| Crystal | Case | Functional | Remark | Result |
|---|---|---|---|---|
| monoclinic β-Ga2O3 (C2/m) with 1.11% of the O atoms replaced by H (6.3×10²⁰ cm⁻³) | periodic array of neutral dopants, site beside 3 Ga (1 of them tetrahedral), at the undoped r2SCAN lattice, site symmetry m, no spin-orbit coupling | TASK on r²SCAN geometries | not checked against measurements; another form is close in energy, and other methods may prefer it | E_F − E_C (rigid-band approximation, undoped host at the same electron concentration) 0.773 eV; N(E_F) of the undoped host with rigid bands filled to the same electron concentration 1.4e+21 per eV per cm³ |
| Bi-doped 3C-SiC (F-43m) with 3.12% of the C sites substituted (1.5×10²¹ cm⁻³) | periodic array of neutral dopants, at the undoped r2SCAN lattice, no spin-orbit coupling | HSE06 on r²SCAN geometries | not checked against measurements | penetration of the Fermi level into the conduction band of the impurity-free host with as many electrons in a uniform positive background 0.668 eV |
| F-43m InAs containing 5.6×10²⁰ cm⁻³ of Si_In defects (3.12% of In sites) | periodic array of neutral dopants, at the undoped r2SCAN+rVV10 lattice, no spin-orbit coupling | r²SCAN | not checked against measurements; the Fermi level is uncertain; the sampled k-points may miss some valleys | E_F − E_CBM 1.315 eV |
| SiGe (F-43m) at 6.25% Sb occupancy of the Si site (1.5×10²¹ Sb atoms per cm³) | ordered alloy, periodic array of neutral dopants, at the undoped r2SCAN lattice, no spin-orbit coupling | LAK on r²SCAN geometries | not checked against measurements; the sampled k-points may miss some valleys | E_F − E_CBM 0.342 eV |
| β-Ga2O3:Zr (C2/m) with [Zr] = 1.6×10²¹ cm⁻³ (4.17% of the Ga sites) | periodic array of neutral dopants, site beside 6 O, at the undoped r2SCAN lattice, site symmetry m, no spin-orbit coupling | r²SCAN | not checked against measurements | penetration of the Fermi level into the conduction band of the impurity-free host with as many electrons in a uniform positive background 1.364 eV |
| Si3Ge (P-4m2) doped with tellurium to 2.5×10²⁰ cm⁻³ (2.08% of the germanium sites) | ordered alloy, periodic array of neutral dopants, at the undoped r2SCAN lattice, no spin-orbit coupling | r²SCAN | not checked against measurements; the Fermi level is uncertain; the sampled k-points may miss some valleys | E_F − E_CBM 0.303 eV |
| Nb-doped ZnO (P63mc, 2.78% of Zn sites substituted, 1.2×10²¹ cm⁻³) | periodic array of neutral dopants, at the undoped r2SCAN lattice, site symmetry m, no spin-orbit coupling | TASK on r²SCAN geometries | not checked against measurements; another form is close in energy, and other methods may prefer it | E_F − E_CBM 1.126 eV |
| germanium (space group Fd-3m) substitutionally doped with antimony to 8.1×10²⁰ atoms/cm³ (1.85 atomic percent) | periodic array of neutral dopants, at the undoped r2SCAN lattice, no spin-orbit coupling, conduction band edge taken at L | r²SCAN | not checked against measurements; the sampled k-points may miss some valleys | E_F − E_CBM 0.424 eV |
| Sn-doped GaN (P63mc, 6.25% of Ga sites substituted, 2.7×10²¹ cm⁻³) | periodic array of neutral dopants, at the undoped r2SCAN lattice, no spin-orbit coupling | TASK on r²SCAN geometries | not checked against measurements | penetration of the Fermi level into the conduction band of the impurity-free host with as many electrons in a uniform positive background 1.920 eV |
| β-Ga2O3:Cl (C2/m) with [Cl] = 1.6×10²¹ cm⁻³ (2.78% of the O sites) | periodic array of neutral dopants, site beside 3 Ga (1 of them tetrahedral), at the undoped r2SCAN lattice, site symmetry m, no spin-orbit coupling | r²SCAN | not checked against measurements | penetration of the Fermi level into the conduction band of the impurity-free host with as many electrons in a uniform positive background 1.364 eV |
| germanium (space group Fd-3m) substitutionally doped with bismuth to 6.8×10²⁰ atoms/cm³ (1.56 atomic percent) | periodic array of neutral dopants, at the undoped r2SCAN lattice, no spin-orbit coupling, conduction band edge taken at L | r²SCAN | not checked against measurements; the sampled k-points may miss some valleys | E_F − E_CBM 0.404 eV |
| SnO2 (P42/mnm) with Cl on 2.08% of the O sites (1.1×10²¹ cm⁻³) | periodic array of neutral dopants, at the undoped r2SCAN lattice, site symmetry mm2, no spin-orbit coupling | HSE06 on r²SCAN geometries | not checked against measurements; another form is close in energy, and other methods may prefer it | E_F − E_C (rigid-band approximation, undoped host at the same electron concentration) 1.317 eV; N(E_F) of the undoped host with rigid bands filled to the same electron concentration 1.7e+21 per eV per cm³ |
| β-Ga2O3:I (C2/m) with [I] = 1.6×10²¹ cm⁻³ (2.78% of the O sites) | periodic array of neutral dopants, site beside 3 Ga (1 of them tetrahedral), at the undoped r2SCAN lattice, no spin-orbit coupling | TASK on r²SCAN geometries | not checked against measurements; forms that distort the whole host were lower; the Fermi level is uncertain | E_F − E_CBM 1.286 eV |
| Ti-doped ZnO (P63mc, 6.25% of Zn sites substituted, 2.6×10²¹ cm⁻³) | periodic array of neutral dopants, at the undoped r2SCAN lattice, no spin-orbit coupling | HSE06 on r²SCAN geometries | not checked against measurements | E_F − E_C (rigid-band approximation, undoped host at the same electron concentration) 1.760 eV; N(E_F) of the undoped host with rigid bands filled to the same electron concentration 3.1e+21 per eV per cm³ |
| silicon (space group Fd-3m) substitutionally doped with bismuth to 3.9×10²⁰ atoms/cm³ (0.781 atomic percent) | periodic array of neutral dopants, at the undoped r2SCAN lattice, no spin-orbit coupling | HSE06 on r²SCAN geometries | not checked against measurements | E_F − E_CBM 0.159 eV |
| ZnO (space group P6_3mc) doped with 8.8×10²⁰ cm⁻³ of H replacing 2.08% of the O atoms | periodic array of neutral dopants, at the undoped r2SCAN lattice, site symmetry 3m, no spin-orbit coupling | TASK on r²SCAN geometries | not checked against measurements; another form is close in energy, and other methods may prefer it | E_F − E_CBM 0.840 eV |
| P63mc 4H-SiC with 2.78% As occupancy of the C sublattice (1.3×10²¹ cm⁻³) | periodic array of neutral dopants, site beside 4 Si (hexagonal), at the undoped r2SCAN lattice, site symmetry 3m, no spin-orbit coupling | TASK on r²SCAN geometries | not checked against measurements; another form is close in energy, and other methods may prefer it | E_F − E_CBM 0.377 eV |
| F-43m InAs containing 6.6×10²⁰ cm⁻³ of Te_As defects (3.7% of As sites) | periodic array of neutral dopants, at the undoped r2SCAN+rVV10 lattice, no spin-orbit coupling | HSE06 on r²SCAN geometries | not checked against measurements; the sampled k-points may miss some valleys | E_F − E_CBM 1.379 eV |
| F-43m GaAs containing 3.4×10²⁰ cm⁻³ of Sn_Ga defects (1.56% of Ga sites) | periodic array of neutral dopants, at the undoped r2SCAN lattice, no spin-orbit coupling | r²SCAN | not checked against measurements; the sampled k-points may miss some valleys | penetration of the Fermi level into the conduction band of the impurity-free host with as many electrons in a uniform positive background 0.623 eV |
| H-substituted SnO2 (P42/mnm, O-site dopant fraction x = 3.12%, N_H = 1.7×10²¹ cm⁻³) | periodic array of neutral dopants, at the undoped r2SCAN lattice, no spin-orbit coupling | TASK on r²SCAN geometries | not checked against measurements; the Fermi level is uncertain | E_F − E_CBM 0.983 eV |
| H-doped ZnO (P63mc, 2.78% of O sites substituted, 1.2×10²¹ cm⁻³) | periodic array of neutral dopants, at the undoped r2SCAN lattice, site symmetry 3m, no spin-orbit coupling | TASK on r²SCAN geometries | not checked against measurements; another form is close in energy, and other methods may prefer it | E_F − E_CBM 0.924 eV |
| InP (F-43m) with Si on 3.12% of the In sites (6.1×10²⁰ cm⁻³) | periodic array of neutral dopants, at the undoped r2SCAN+rVV10 lattice, no spin-orbit coupling | r²SCAN | not checked against measurements | E_F − E_C (rigid-band approximation, undoped host at the same electron concentration) 0.920 eV; N(E_F) of the undoped host with rigid bands filled to the same electron concentration 3.7e+21 per eV per cm³ |
| F-43m SiGe containing 3.7×10²⁰ cm⁻³ of Sb_Ge defects (1.56% of Ge sites) | ordered alloy, periodic array of neutral dopants, at the undoped r2SCAN lattice, no spin-orbit coupling | HSE06 on r²SCAN geometries | not checked against measurements | penetration of the Fermi level into the conduction band of the impurity-free host with as many electrons in a uniform positive background 0.156 eV |
| InGaZnO4 (R3m) with Hf on 6.25% of the Zn sites (7.7×10²⁰ cm⁻³) | crystal with Ga and Zn in separate layers, periodic array of neutral dopants, at the undoped r2SCAN lattice, no spin-orbit coupling | LAK on r²SCAN geometries | not checked against measurements | E_F − E_CBM 1.373 eV |
| I-doped ZnO (P63mc, 6.25% of O sites substituted, 2.6×10²¹ cm⁻³) | periodic array of neutral dopants, at the undoped r2SCAN lattice, no spin-orbit coupling | LAK on r²SCAN geometries | not checked against measurements | E_F − E_C (rigid-band approximation, undoped host at the same electron concentration) 1.737 eV; N(E_F) of the undoped host with rigid bands filled to the same electron concentration 3.3e+21 per eV per cm³ |
| monoclinic β-Ga2O3 (C2/m) with 2.5% of the Ga atoms replaced by Ce (9.5×10²⁰ cm⁻³) | periodic array of neutral dopants, site beside 6 O, at the undoped r2SCAN lattice, no spin-orbit coupling | TASK on r²SCAN geometries | not checked against measurements; dopant states pin the Fermi level, so the carrier count is an estimate | E_F − E_CBM 0.433 eV |
| ZnO (P63mc) with La on 6.25% of the Zn sites (2.6×10²¹ cm⁻³) | periodic array of neutral dopants, at the undoped r2SCAN lattice, no spin-orbit coupling | LAK on r²SCAN geometries | not checked against measurements; the Fermi level is uncertain | E_F − E_CBM 1.651 eV |
| 4H-SiC:As (P63mc, 1.56% of C sites, [As] = 7.6×10²⁰ cm⁻³) | periodic array of neutral dopants, site beside 4 Si (hexagonal), at the undoped r2SCAN lattice, site symmetry 3m, no spin-orbit coupling | TASK on r²SCAN geometries | not checked against measurements; another form is close in energy, and other methods may prefer it | penetration of the Fermi level into the conduction band of the impurity-free host with as many electrons in a uniform positive background 0.337 eV |
| InGaZnO4 (R3m) with Zr on 25% of the In sites (3.1×10²¹ cm⁻³) | crystal with Ga and Zn in separate layers, periodic array of neutral dopants, at the undoped r2SCAN lattice, no spin-orbit coupling | LAK on r²SCAN geometries | not checked against measurements | E_F − E_C (rigid-band approximation, undoped host at the same electron concentration) 1.952 eV; N(E_F) of the undoped host with rigid bands filled to the same electron concentration 3.4e+21 per eV per cm³ |
| 4H-SiC (P63mc) with P on 1.56% of the C sites (7.6×10²⁰ cm⁻³) | periodic array of neutral dopants, site beside 4 Si (hexagonal), at the undoped r2SCAN lattice, site symmetry 3m, no spin-orbit coupling | r²SCAN | not checked against measurements; another form is close in energy, and other methods may prefer it | penetration of the Fermi level into the conduction band of the impurity-free host with as many electrons in a uniform positive background 0.290 eV |
| InGaZnO4 (space group R3m) doped with 3.1×10²¹ cm⁻³ Y on 25% of the Zn sites | crystal with Ga and Zn in separate layers, periodic array of neutral dopants, at the undoped r2SCAN lattice, no spin-orbit coupling | TASK on r²SCAN geometries | not checked against measurements | E_F − E_CBM 1.871 eV |
| germanium (space group Fd-3m) substitutionally doped with arsenic to 3.4×10²⁰ atoms/cm³ (0.781 atomic percent) | periodic array of neutral dopants, at the undoped r2SCAN lattice, no spin-orbit coupling, conduction band edge taken at L | HSE06 on r²SCAN geometries | not checked against measurements; the sampled k-points may miss some valleys | penetration of the Fermi level into the conduction band of the impurity-free host with as many electrons in a uniform positive background 0.295 eV |